Calculated properties

Compound  Space group  Case  Method  Remark  E_vac − E_F [eV]
orthorhombic SnCu2Sc2(110) surface  Cmmm  15.8 Å thick layer  LDA  -  3.56
monoclinic Sc2MgBr6  C2/m  freestanding sheet, 2 ML  N12  -  3.64
tetragonal Cu2AuRh(110) surface  P4/mmm  3.9 Å thick layer  r²SCAN  -  5.15
Al4Pt4Ba  -  (101)-cut slab, roughly 8 angstroms thick, using the ordered phase's crystallographic axes, outermost aluminum atoms replaced by gallium  LDA  -  4.55
cubic AgPdSr2(110) surface  Fm-3m  13.2 Å thick layer  HISS  -  2.56
monoclinic AlV8Ge2(001) surface  C2/m  11.2 Å thick layer  r²SCAN  doubtful: the cells may be in different spin or electronic states, so their differences needn't come from the stated change  3.56
tetragonal RhTa2Zr2(110) surface  I4/mmm  7.0 Å thick layer  GGA-PBEsol  -  4.26
WRu5  P-62m  (10-10) surface, 16.3 Å film  TM  -  4.53
orthorhombic NiCa2(001) surface  Cmcm  4.0 Å thick layer  GGA-PBEsol  -  2.57
rhombohedral NbSeTe  R3m  freestanding sheet, 3 ML  HSE06+D3(BJ)  doubtful  5.50
cubic CoLaSrH6(110) surface  F-43m  7.7 Å thick layer  rMS-RPBEl  doubtful  2.74
orthorhombic BiPd2(010) surface  Cmc21  18.2 Å thick layer  r²SCAN  -  4.35
FePt2Ni2  R3m  (11-20) surface, 6.6 Å film  GGA-PBEsol  -  4.80
hexagonal Ir5Cr(10-10) surface  P-62m  12.2 Å thick layer  GGA-PBEsol  -  5.15
In5Hf2  -  (100)-cut slab, ca. 10 Å thick, outermost indium exchanged for thallium  rev-vdW-DF2  -  4.01
orthorhombic Al6Co5Fe(010) surface  Cmmm  18.0 Å thick layer  GGA-PBEsol  -  4.92
FeSi2  -  (110) film, about 8 Å thick, with Co for the outermost Fe  r²SCAN  -  4.89
In5Ir2  -  (001)-cut slab, ca. 11 Å thick, outermost indium exchanged for zinc  r²SCAN  -  4.41
monoclinic SnGe2(100) surface  C2/m  hydrogen-terminated film, 18.9 Å thick  PBEsol+D3(BJ)  -  4.08
hexagonal GaNiHf(10-10) surface  P-62m  17.6 Å thick layer  HSE  -  4.06
Ni6Ge2Si  P-62m  (10-10) surface, 11.1 Å film  HSE  -  4.88
monoclinic Ni6PdCo2(001) surface  C2/m  21.3 Å thick layer  LDA  -  4.35
cubic Al3Ti(111) surface  -  4.6 Å thick layer  MS-PBEl  -  4.25
EuHg  Pm-3m  (110) surface, 5.4 Å film  GGA-PBEsol  -  2.96